First-principles data

| Crystal | Case | Method | Remark | Reaction energy from total electronic energies [eV] | ΔG_rxn (200 °C, each gas at 1 bar) [eV] | ΔG_rxn (300 °C, each gas at 1 bar) [eV] | ΔG_rxn (400 °C, each gas at 1 bar) [eV] |
|---|---|---|---|---|---|---|---|
| reaction Ru(Me-amd)2(CO)2(g) → Ru(s) + 2 CH3CHNCH3(g) + CH2NH(g) + HCN(g) + 2 CO(g) | Me-amd: N,N'-dimethylacetamidinate | rev-vdW-DF2 | this method missed its lab check, putting depositions too far uphill | 4.89 | 0.81 | 0.05 | -0.70 |
| reaction Co(tmeda)Cl2(g) + 4/7 N2O(g) → Co(s) + 6/7 tmeda(g) + 2/7 HCN(g) + 4/7 CO(g) + 4/7 N2(g) + 2 HCl(g) | tmeda: tetramethylethylenediamine | optB88-vdW//rev-vdW-DF2 | this method missed its lab check, putting depositions too far uphill | 0.89 | -1.35 | -1.74 | -2.14 |
| the reaction WCl5(g) + 5/3 NH3(g) → W(s) + 5/6 N2(g) + 5 HCl(g) | - | r2SCAN+rVV10//rev-vdW-DF2 | this method missed its lab check, putting depositions too far uphill | 2.41 | -0.01 | -0.40 | -0.81 |
| reaction Zr(CH3)2Cp2(g) + 2/3 Si3H8(g) → ZrSi2(s) + CpH(g) + 7/2 C2H4(g) + 2/3 H2(g) | - | optB88-vdW//rev-vdW-DF2 | this method missed its lab check, putting depositions too far uphill | 1.11 | -1.04 | -1.51 | -1.97 |
| reaction Ni(CH2CHCH2)2(g) + H2(g) → Ni(s) + 2 CH3CHCH2(g) | - | r2SCAN+rVV10//rev-vdW-DF2 | this method missed its lab check, putting depositions too far uphill | -1.73 | -1.80 | -1.85 | -1.90 |
| the reaction MoI4(g) + 4 SiH3N(CH3)2(g) → MoSi2(s) + 4 CH3NCH2(g) + 2 SiI2(g) + 8 H2(g) | - | optB88-vdW//rev-vdW-DF2 | this method missed its lab check, putting depositions too far uphill | 5.53 | -0.83 | -1.94 | -3.06 |
| reaction Co(iPr-amd)2(g) + 2 SiH3N(CH3)2(g) → CoSi2(s) + 4 CH2CNCCH(g) + 2 CH3NCH2(g) + 15 H2(g) | iPr-amd: N,N'-diisopropylacetamidinate | r2SCAN+rVV10//rev-vdW-DF2 | this method missed its lab check, putting depositions too far uphill | 26.52 | 10.99 | 8.45 | 5.87 |
| reaction Pt(CH3)3Cp(g) + 8 HCOOH(g) → Pt(s) + 16 CO(g) + 15 H2(g) | - | r2SCAN+rVV10//rev-vdW-DF2 | this method missed its lab check, putting depositions too far uphill | 20.83 | 2.97 | 0.02 | -2.95 |
| reaction TiCpCl3(g) + 7/6 Si3H8(g) → TiSi2(s) + 3/2 SiCl2(g) + 5/2 C2H2(g) + 14/3 H2(g) | - | RPBE//rev-vdW-DF2 | this method missed its lab check, putting depositions too far uphill | 7.32 | 2.82 | 2.00 | 1.16 |
| reaction ScCp2Cl(g) + SiCl4(g) + 5/2 H2(g) → ScSi(s) + 5 C2H2(g) + 5 HCl(g) | - | r2SCAN+rVV10//rev-vdW-DF2 | this method missed its lab check, putting depositions too far uphill | 17.06 | 12.22 | 11.30 | 10.38 |
| the reaction Ni(EtCp)2(g) + 1/2 Si2Cl6(g) + 1/2 H2(g) → NiSi(s) + 2 cyclo[C(CHCH3)CHCHCHCH](g) + 3 HCl(g) | - | optB88-vdW//rev-vdW-DF2 | this method missed its lab check, putting depositions too far uphill | 2.80 | 0.38 | -0.06 | -0.50 |
| reaction Ru(acac)3(g) + 4 Al(CH3CH(CH2)CH3)3(g) → RuAl(s) + 3 Al(CH3CH(CH2)CH3)2(acac)(g) + 6 CH3C(CH2)CH3(g) + 3 H2(g) | acac: acetylacetonate | optB88-vdW//rev-vdW-DF2 | this method missed its lab check, putting depositions too far uphill | -4.02 | -9.60 | -10.59 | -11.58 |
| reaction 5 TiCpCl3(g) + 7 SiH3N(CH3)2(g) → Ti5Si3(s) + 4 cyclo[CH(SiH3)CHCHCHCH](g) + CpH(g) + 7 CH3NCH2(g) + 15 HCl(g) | - | r2SCAN+rVV10//rev-vdW-DF2 | this method missed its lab check, putting depositions too far uphill | 30.24 | 18.93 | 16.88 | 14.83 |
| the reaction NiCp(NO)(g) + 2 SiH3CH3(g) → NiSi2(s) + 3/4 CpH(g) + 5/8 C2H2(g) + HCN(g) + CO(g) + 41/8 H2(g) | - | rev-vdW-DF2 | this method missed its lab check, putting depositions too far uphill | 2.16 | -1.76 | -2.43 | -3.12 |
| reaction Ir(C2H4)2(acac)(g) → Ir(s) + 13/4 C2H4(g) + 2 CO(g) + 1/2 CH4(g) | acac: acetylacetonate | r2SCAN+rVV10//rev-vdW-DF2 | this method missed its lab check, putting depositions too far uphill | 3.02 | -0.93 | -1.67 | -2.40 |
| reaction ZrF4(g) → ZrF4(s) | - | RPBE//rev-vdW-DF2 | this method missed its lab check, putting depositions too far uphill | -0.47 | 0.64 | 0.85 | 1.06 |
| reaction MoOCl4(g) + 3 HCOOH(g) → Mo(s) + 3 CO2(g) + 4 HCl(g) + H2O(g) | - | rev-vdW-DF2 | this method missed its lab check, putting depositions too far uphill | 0.84 | -1.94 | -2.44 | -2.94 |
| reaction Zr(N(CH3)2)3Cp(g) + 4 Al(C2H5)3(g) → ZrAl3(s) + Al(C2H5)2Cp(g) + 3 CH3NCH2(g) + 10 C2H4(g) + 13/2 H2(g) | - | optB88-vdW//rev-vdW-DF2 | this method missed its lab check, putting depositions too far uphill | 13.13 | 1.55 | -0.47 | -2.48 |
| reaction Ni(iPr-amd)2(g) + Al(CH3)3(g) + 1/2 H2(g) → NiAl(s) + 2 CH3CH(CH3)NC(CH3)NC(CH3)CH3(g) + 3 CH4(g) | iPr-amd: N,N'-diisopropylacetamidinate | RPBE//rev-vdW-DF2 | this method missed its lab check, putting depositions too far uphill | -3.29 | -5.05 | -5.41 | -5.75 |